DFT results

formula  case  theory  remark  isotropic ⁴³Ca hyperfine coupling a [MHz]  anisotropic ⁴³Ca hyperfine constant b (A∥ = a + 2b) [MHz]
wurtzite GaN  Be(Ga)–Ca(Ga) complex, charge -1, spin 1/2, about C1 symmetry, nucleus: Ca with 4 N at 2.20 to 2.25 Å, part of the defect, 2.25 Å from the atom with the most spin  PBEsol on HSE06 geometries  the isotropic part lacks core polarization  -3.13  -6.39
w-AlN  Ca(Al)–Ca(Al) complex, charge 0, spin 1, about C1 symmetry, nucleus: Ca with 4 N at 2.18 to 2.25 Å, part of the defect, 2.21 Å from the atom with the most spin  r2SCAN on HSE06 geometries  the isotropic part lacks core polarization  -5.41  -4.18
sapphire (Al2O3)  Ca(Al)–H(i) complex, charge +1, spin 1/2, about C1 symmetry, nucleus: Ca with 7 O at 2.08 to 2.89 Å and 1 H at 2.15 Å, part of the defect, 3.99 Å from the atom with the most spin  PBEsol on HSE06 geometries  the isotropic part lacks core polarization  -9.44  -3.87